First-principles data

Q: What does HSE06 on r²SCAN geometries give for an O atom (bonded to 3 Ga at 1.80 to 2.07 Å) in amorphous gallium zinc oxide with an atomic Ga:Zn ratio of 5:1 (quenched structure 5, no defects) (remark: such values missed their lab check; a learned potential made the glass)?
A: The ¹⁷O C_Q is 5.00 MHz.

Task: estimate the HSE06//r²SCAN+rVV10 result for the reaction HF(g) → HF(surface, split or whole) on HF/Si(111)-(2×2) (adatoms plus rest atoms) at 5.9 HF nm⁻², from the clean surface (cell area 1.53 nm²) (remark: r2SCAN+rVV10 missed its lab check on metals; a rebuilt layer, which a real surface needn't reach).
Answer: cumulative average reaction energy up to this coverage, starting from zero -2.65 eV and mean ΔE_rxn from 3.9 nm⁻² up to this coverage -2.41 eV

Q: What does r²SCAN ΔSCF on r²SCAN+rVV10 geometries give for a surface Zr atom (bonded to 6 O, and to I of the adsorbate; 1.4 Å below the adsorbate-free surface's top heavy atom; one of 4 alike) beside reacted TiI4 (split into I3Ti (on O and Zr) and I (on Zr)) on clean (-111)-oriented monoclinic ZrO2 surface (0.75 nm⁻² coverage) (remark: its lab check passed, but had no case like this; its calibration, in a metal, may not carry over; other products may be lower; less sure for a transition metal in a compound)?
A: The Zr 3d5/2 binding energy (referenced to the vacuum level of the adsorbate-free surface, calibrated to one measured line) is 186.77 eV.

Q: What does HSE give for Hf-site Sn next to Hf-site Ti (SnHf–TiHf) in monoclinic hafnium dioxide in P2_1/c, no. 14 (charge +1, spin 1/2, about C1 symmetry, nucleus: Sn with 7 O at 2.03 to 2.37 Å, part of the defect, 2.27 Å from the atom with the most spin) (remark: the isotropic part lacks core polarization)?
A: The ¹¹⁹Sn isotropic hyperfine parameter is 70.6 MHz and the ¹¹⁹Sn dipolar hyperfine coupling T (A∥ = a_iso + 2T) is 3.48 MHz.

Task: estimate the optB86b-vdW result for an AbbA BaC antiparallel bilayer of CdI2-type ZnBr2 on GaSe (sites labeled bottom to top, uppercase for anions and lowercase for cations, strained to the same lattice parameter) (remark: not checked against measurements).
Answer: calculated energy gap 1.91 eV

Q: What does HSE06 on r²SCAN geometries give for an O atom (bonded to 3 Ga at 1.79 to 1.94 Å) in am-Ga2O3 (quenched structure 8, no defects) (remark: such values missed their lab check; a learned potential made the glass)?
A: The ¹⁷O C_Q is 4.97 MHz.

Task: estimate the r²SCAN result for the 36 Ga atoms in amorphous indium gallium oxide with an atomic In:Ga ratio of 1:1 (quenched structure 5, no defects) (remark: not checked against measurements; a learned potential made the glass).
Answer: standard deviation of per-atom Ga 1s binding-energy shifts in the initial-state approximation 0.24 eV, minimum initial-state Ga 1s binding energy shift relative to the mean -0.46 eV and most positive initial-state Ga 1s chemical shift from the average binding energy of these gallium atoms 0.43 eV

Q: What does r²SCAN+rVV10 give for the etch step (*O)ZrF3 + H2O(g) → *OH + ZrF3(OH)(g) (H2O breaking the last Zr-O back bond; once the site has reacted with 2 HF; Zr in place of the reacting Si atom; the site also has a dative bond to *OH) on α-cristobalite SiO2(101) surface with 4.9 single silanols/nm² (in-plane cell area of 1.63 nm²) (remark: the saddle may be that of another motion)?
A: The zero-point correction to the activation barrier (from an intermediate) is -0.03 eV and the ZPE(TS) − ZPE(separated reactants) is 0.07 eV.

Q: What does harmonic transition-state theory on RPBE//rev-vdW-DF2 give for the reaction Ir(C2H4)2(acac)* → Ir(C2H4)2* + acac* on Ir(211) precovered with 1.6 acac per nm² (1.82 nm² cell, acac: acetylacetonate) (remark: the layer has a lower arrangement that the search missed; the layer rearranges into a higher form than its reference, and a lower one may exist; the search may have missed a lower arrangement of the layer; DFT didn't follow the whole path; may be too fast, as any rise to the separated fragments isn't counted)?
A: The log₁₀ of the reaction probability per gas-surface collision at 300 °C, without blocking by the layer is -16.9.

Q: What does ωB97M-V//ωB97X-D3(BJ) give for the gas-phase oxidative addition Ir(acac)(CO) + H2S → IrH(acac)(SH)(CO) (acac: acetylacetonate) (remark: this method missed its lab check on transition metals' reaction enthalpies)?
A: The 298 K reaction enthalpy is -200.1 kJ/mol, the Gibbs free energy of reaction at 100 °C and 1 bar is -142.4 kJ/mol, the Gibbs free energy of reaction at 200 °C and 1 bar is -126.9 kJ/mol, the Gibbs free energy of reaction at 300 °C and 1 bar is -111.5 kJ/mol and the Gibbs free energy of reaction at 400 °C and 1 bar is -96.2 kJ/mol.

Task: estimate the RPBE//rev-vdW-DF2 result for adsorbed Ru(CO)5 on Ru(0001) with preadsorbed CO at 7.5 per nm² (A = 1.59 nm²) (remark: the same calculation in rev-vdW-DF2 missed its lab check on clean surfaces; a ligand is bound by another atom than usual; an adsorbed state may be short-lived).
Answer: chemisorption or physisorption energy (negative if bound) 0.02 eV

Q: What does optB86b-vdW on r²SCAN geometries give for Y diffusion by exchange with a vacancy in dimolybdenum carbide in Pbcn, no. 60 (substituting for Mo, with an Mo vacancy partner, cell setting a < c < b) (remark: not checked against measurements)?
A: The solute–vacancy binding energy (positive = attractive) is 1.11 eV.

Task: estimate the r²SCAN ΔSCF on HSE06 geometries result for a Si atom (bonded to 1 O at 1.62 Å, 1 F at 1.64 Å and 2 Si at 2.34 to 2.38 Å; bonded to the added F; 0.4 Å into the Si0.75Ge0.25 from the Si0.75Ge0.25/SiO2 interface at the channel's upper face) at an O vacancy with added 2 F (charge 0; 0.2 Å into the Si0.75Ge0.25 from the Si0.75Ge0.25/SiO2 interface at the channel's upper face) in a stack of HfO2/SiO2 on s-Si0.75Ge0.25(001) (pseudomorphic to Si) (remark: atoms' shifts narrowly missed their lab check; one small model of the interface; the alloy is an ordered stand-in; the frozen core made Si's shifts 12% too large in test molecules).
Answer: Si 2p core-level shift relative to the same atom in the defect-free structure 0.44 eV

Task: estimate the r²SCAN + harmonic transition-state theory result for an N vacancy near the interface of Al2SiO5 on GaN(0001) (6.2 Å into the GaN from interface 2, the N face, (000-1), of GaN against Al2SiO5, total charge +2, reaction: H in the N vacancy → the vacancy + H on a nearby anion) (remark: one path at one site in one model; the products have a lower arrangement; only H's modes are counted; no tunnelling; not checked against measurements).
Answer: reverse H/D kinetic isotope effect at 125 °C 4.0 and reverse H/D kinetic isotope effect at 400 °C 2.4

Task: estimate the LAK on r²SCAN geometries result for an In atom (neighbours O at 2.08, 2.13, 2.18 and 2.29 Å; H at 1.81 Å; nearest metal In at 3.09 Å; 1.81 Å from the defect) at an O vacancy holding one H (charge +1; as H on metal; the missing O was bonded to 3 In and 1 Zn; nearest metals In at 2.0 Å, In at 2.3 Å, Zn at 2.6 Å, In at 2.7 Å and In at 3.6 Å) in amorphous indium zinc oxide with an atomic In:Zn ratio of 1:3 (remark: such values missed their lab check, which had only other elements; a learned potential made the glass; the sign means little, as η is near 1).
Answer: quadrupole coupling constant C_Q of ¹¹⁵In -195 MHz and asymmetry parameter of the nuclear quadrupole interaction 0.87

Task: estimate the LAK on r²SCAN geometries result for MgZnO2 (Pmc21) with Al on 3.12% of the Mg sites (6.6×10²⁰ cm⁻³) (ordered alloy, periodic array of neutral dopants, at the undoped r2SCAN lattice, no spin-orbit coupling) (remark: the same calculation in HSE06 missed its lab check).
Answer: calculated band gap change of the undoped host at the same electron concentration in a jellium background -0.004 eV, shift of the absorption edge to higher energy in the dopant-free host with the same number of extra electrons in jellium 0.742 eV, optical effective mass m*_opt of the dopant-free host with as many extra electrons and a uniform neutralizing background 0.440 mₑ and unscreened ω_p of the jellium-compensated pristine host at equal electron concentration 1.44 eV

Task: estimate the RPBE result for Ag_4 on bare CoSi2(111) terminated by a Si-Co-Si trilayer (unreacted adsorbed state) (remark: the same calculation in r2SCAN+rVV10 missed its lab check).
Answer: relative energy of the upright or heaped isomer with respect to the flat-lying isomer 0.08 eV

Q: What does HSE06 ΔSCF on r²SCAN geometries give for the metal atom (of those within 4 Å) whose 1s level changes most at an O vacancy (charge +2) in low-density a-InGaZnO4 (ρ = 5.53 g/cm³) (remark: not checked against measurements; a learned potential made the glass; without the cell's charged background, about 0.2 eV higher per unit of positive charge; some sites include a lasting rearrangement of the glass)?
A: The average Zn 2p chemical shift at 9 zinc sites from the mean zinc binding energy in the defect-free film is 0.77 eV, the lowest Zn 2p binding energy shift among 9 Zn sites with respect to the Zn average in the defect-free film is -0.22 eV, the Zn 2p core-level binding energy shift relative to the Zn average in the defect-free film (maximum over 9 sites where the atom is Zn) is 1.19 eV and the mean Zn 2p core-level binding-energy shift over the 6 sites bonded to 3 O (relative to the Zn mean in the defect-free film) is 0.97 eV.

Q: What does r²SCAN give for Se-site N next to Se-site O (NSe–OSe) in 2H-tungsten diselenide (2H polytype, at the measured lattice, charge -1, C3v symmetry, local vibrational mode: the 2nd highest of 5, 2-fold degenerate)?
A: The fractional contribution of the defect's nitrogen atom to the kinetic energy of the mode is 0.95.

Task: estimate the GGA-PBEsol result for In-doped antipolar orthorhombic Pbca ZrO2 with 6.25% In on the cation sites and 1.56% charge-compensating O vacancies on the O sites (ε_xx = ε_yy = 0% referred to the polar phase's (111) plane, this phase's own lowest-energy orientation, one SQS realization, Zr30In2O63) (remark: not checked against measurements).
Answer: energy difference from the polar Pca2_1 film, E − E_film(Pca2_1) -8.4 meV per formula unit

Task: estimate the HSE06 ΔSCF result for a Hf atom (bonded to 6 O at 1.90 to 2.24 Å and 1 H at 1.94 Å; bonded to the added H; 1.6 Å into the monoclinic HfO2 from the interface) at interstitial H (charge -1; 0.4 Å into the monoclinic HfO2 from the interface) in a stack of HfO2 (monoclinic, (001) orientation) on SiO2 (amorphous) (remark: atoms' shifts narrowly missed their lab check; one small model of the interface; the frozen core made Hf's shifts 21% too large in test molecules).
Answer: Hf 4f core-level shift relative to the same atom in the defect-free structure -0.80 eV

Task: estimate the r²SCAN ΔSCF result for a Zn atom (neighbours O at 1.93, 1.94, 2.09 and 2.19 Å; nearest metal Zn at 2.80 Å; 3.3 Å from the defect) at an O vacancy (charge +2; the missing O was bonded to 4 Zn; nearest metals Zn at 2.0 Å, Zn at 2.2 Å, Zn at 2.6 Å, Zn at 2.9 Å and Zn at 3.3 Å) in amorphous gallium zinc oxide with an atomic Ga:Zn ratio of 1:5 (remark: not checked against measurements; a learned potential made the glass; without the cell's charged background, about 0.2 eV higher per unit of positive charge).
Answer: core-electron binding energy shift ΔCEBE of Zn 2p from the Zn mean in the defect-free film 0.63 eV

Task: estimate the r²SCAN result for a Ga atom (bonded to 4 O and 1 H; to 5 O without the defect; 1.77 Å from the defect) at an O vacancy holding two H (charge +2; as one H on metal and a hydroxyl; the missing O was bonded to 1 In and 2 Ga; nearest metals Ga at 1.8 Å, Ga at 2.0 Å, In at 2.6 Å, In at 3.3 Å and In at 3.3 Å) in amorphous indium gallium oxide with an atomic In:Ga ratio of 2:1 (remark: not checked against measurements; a learned potential made the glass; includes a lasting rearrangement of the glass; without the cell's charged background, about 0.2 eV higher per unit of positive charge; with the core hole its sign may differ).
Answer: Ga 1s binding energy shift without final-state effects, relative to the Ga average in the defect-free film 0.55 eV and defect-induced initial-state shift in the Ga 1s binding energy of the same atom 0.43 eV

Task: estimate the r²SCAN result for layered hexagonal (held flat) GaN with Zn on 16.7% of the cation sites and Ti on 16.7% of the cation sites (clamped to the wurtzite phase's (0001) plane at +2% biaxial strain, one quasi-random Ga32Zn8Ti8N48 cell) (remark: not checked against measurements).
Answer: cell length a 3.281 angstrom and c-axis lattice constant 4.784 angstrom

Task: estimate the r²SCAN result for rock salt Al0.75Sc0.25N with compensating vacancies on 2.08% of the cation sites and compensating vacancies on 2.08% of the N sites (stress-free, one quasi-random Al35Sc12N47 cell) (remark: the same calculation in r2SCAN+rVV10 missed its lab check).
Answer: relative energy with respect to the wurtzite phase 161.6 meV per formula unit

Task: estimate the r²SCAN+rVV10 result for a shorted metal-ferroelectric-metal structure of Pca2_1 HfO2(111) with Ru(0001) as top and bottom electrodes (6 cation planes thick, hcp Ru strained to fit the film, abrupt single-domain model, polarization counted from cubic fluorite, with 1/2 H added for each outermost cation at its top interface, polarized toward the top interface) (remark: not checked against measurements).
Answer: out-of-plane internal field E_int in the film (positive if parallel to the polarization) 0.8 MV/cm

Task: estimate the rev-vdW-DF2 result for SiH2I2 on MnP-type RhSi(011) (axes b < a < c), Si termination, precovered with 15.2 F per nm² (A = 1.58 nm²) (remark: the surface itself rearranges; the layer rearranges into a lower form than its reference; an adsorbed state may be short-lived; the layer has a lower arrangement that the search missed; may include a further rebuilding of the surface; the layer is metastable).
Answer: iodine–silicon bond length in the adsorbate 2.46 angstrom and longest silicon-hydrogen bond length in the adsorbate 1.49 angstrom

Q: What does HSE06-D3(BJ)//r²SCAN+rVV10 give for the reaction SiCl4 → SiCl3* + Cl* (dissociative adsorption) on clean Ge(100)-p(2×2) with buckled dimers (surface supercell of 1.28 nm²) (remark: r2SCAN+rVV10 missed its lab check on barriers)?
A: The barrier height referenced to the adsorbed state is 0.44 eV, the ΔE‡ measured from the infinitely separated reactants is -0.20 eV, the reverse reaction barrier is 1.57 eV and the energetic span δE, max(E_j − E_i) with state j after state i is 0.44 eV.

Task: estimate the r²SCAN result for Zr-for-Ir substitution at the Σ5 (310)[001] symmetric tilt grain boundary in IrAl of CsCl type (0.85 nm² per solute atom) (remark: not checked against measurements).
Answer: E_seg at the most stable segregation site, relative to a substitutional site in bulk IrAl (negative if bound) -2.83 eV

Task: estimate the PBEsol on r²SCAN geometries result for the neutral Ti vacancy (VTi) in titanium monosilicide in Pnma, no. 62 (chemical-potential range limited by precipitation of the pure elements or by vacancies forming spontaneously, without other compounds as competing phases) (remark: not checked against measurements).
Answer: formation energy in the Ti-rich limit 3.44 eV and formation energy in the Si-rich limit 1.74 eV

Task: estimate the LAK on r²SCAN geometries result for a Ga atom (bonded to 4 O; 2.52 Å from the defect) at interstitial H (charge -1; as a hydroxyl; nearest metals Zn at 2.5 Å, Ga at 2.5 Å, Ga at 2.6 Å, Zn at 2.9 Å and Ga at 3.1 Å) in In-Ga-Zn oxide (amorphous, 1:2:1 metal atomic ratio) (remark: such values missed their lab check; a learned potential made the glass; it may ionize in a larger cell; metals trap two of the electrons, and in HSE06 such forms are almost never as stable as charge +1; includes a lasting rearrangement of the glass).
Answer: ⁷¹Ga C_Q 8.9 MHz

Task: estimate the HSE06-D3(BJ)//r²SCAN+rVV10 result for the reaction Zr* + 4 F* + PEt3(g) → Zr vacancy + ZrF4(PEt3)(g) at a top Zr atom (originally bonded to 6 F) on β-ZrF4 (100) facet (cell area 1.54 nm²) (remark: not checked against measurements).
Answer: ΔE_overall per atom removed 2.12 eV